{"compound": "lanthanum palladium manganese germanide LaPdMnGe2", "space_group": "I-4m2", "method": "r2SCAN", "a [Å]": 4.282, "c lattice constant [Å]": 10.66}
{"compound": "In7P3AsSb3", "space_group": "Cm", "method": "r2SCAN", "a [Å]": 7.604, "b lattice parameter [Å]": 4.390, "c lattice constant [Å]": 25.34}